| Compound | Symmetry | System | Functional | Remark | E_surf [J/m²] |
|---|---|---|---|---|---|
| tetragonal PtHg2 | #123 | (111) slab | r2SCAN | - | 0.7 |
| WO3 | P63 | (10-10) surface | r2SCAN | may be polar | 1.8 |
| TeSe2 | C2 | (310) surface | r2SCAN | - | 0.1 |
| rhombohedral Y3PdCu | #146 | (3-1-21) slab | r2SCAN | - | 1.1 |
| monoclinic LiCdSiO3(OH) | #4 | (001) slab | r2SCAN+D4 | - | 0.5 |
| hexagonal Al2W3N6 | #182 | (11-20) slab | r2SCAN | - | 2.9 |
| Cs5Ba4Nb4O16 | Cmmm | (010) surface | r2SCAN+rVV10 | - | 0.1 |
| orthorhombic ScPt2In2 | #59 | (012) slab | r2SCAN | - | 1.1 |
| HgIn6Te4 | P-1 | (110) surface | r2SCAN+rVV10 | - | 0.4 |
| tetragonal Cu2GaBTe4 | #82 | (101) slab | r2SCAN+rVV10 | - | 0.6 |
| InGa3Ge2S2 | P2221 | (012) surface | r2SCAN | - | 0.7 |
| orthorhombic HfZr2O6 | #29 | (110) slab | r2SCAN | - | 1.5 |
| orthorhombic Sc2W5B7 | #63 | (111) slab | r2SCAN | - | 3.0 |
| tetragonal Gd2CuO4 | #139 | (102) slab | r2SCAN+U+rVV10 | - | 1.4 |
| tetragonal Be4PoTe3 | #121 | (102) slab | r2SCAN+rVV10 | - | 0.6 |
| cubic LiNiSb | #216 | (111) slab, non-spin-polarized | r2SCAN+rVV10 | - | 1.1 |
| rhombohedral Ba2BiTaO6 | #148 | (11-20) slab, same facet, different termination | r2SCAN | may be polar | 1.2 |
| Cd30SnSe21S11 | Cm | (010) surface | r2SCAN+rVV10 | - | 0.5 |
| hexagonal V5S8 | #194 | (0001) slab | r2SCAN | - | 0.8 |
| rhombohedral Mo3N2 | #166 | (10-14) slab | r2SCAN | - | 2.8 |
| tetragonal Ni5AlSe | #123 | (001) slab, non-spin-polarized | r2SCAN | - | 0.6 |
| hexagonal La6RuGa2 | #189 | (11-21) slab | r2SCAN | - | 0.8 |
| tetragonal NaLiMgSiTe4 | #82 | (211) slab | r2SCAN+rVV10 | - | 0.4 |
| monoclinic CaYSi2Te6 | #4 | (211) slab | r2SCAN+rVV10 | perhaps lowered by a distortion | 0.4 |
| tetragonal Ta2Ni3Pd3 | #99 | (001) slab, non-spin-polarized | r2SCAN | - | 2.2 |
| rhombohedral Sc15VRu8OsPt7 | #160 | (11-20) slab | r2SCAN | - | 2.0 |
| rhombohedral Sr2MgCdSb2Te | #160 | (01-15) slab | r2SCAN+rVV10 | - | 0.5 |
| tetragonal TiV2Tc2 | #139 | (107) slab | r2SCAN | - | 3.1 |
| hexagonal Sc2CO | #187 | (11-20) slab | r2SCAN | - | 1.3 |
| W2Be3Si | R-3m | (10-14) surface | r2SCAN | - | 2.6 |
| monoclinic Na2BiSbO6 | #14 | (010) slab | r2SCAN | - | 1.2 |
| hexagonal ordered Sc3In0.5Ga0.5 | #187 | (10-10) slab | r2SCAN | - | 1.3 |